Simulation summary

When orthorhombic PVO4 (Cmcm, orthorhombic) (ferromagnetic (001) sheets with alternating magnetization) is calculated with GGA-PBEsol (remark: doubtful: the gap is so narrow that the bands may be crossed or inverted), the calculated E_g is 0.12 eV. When Ba2PbGeF12 (C2/m, monoclinic) (uniaxial strain ε = -3% along [010]) is calculated with HSE06@PBE, the calculated E_g is 5.52 eV.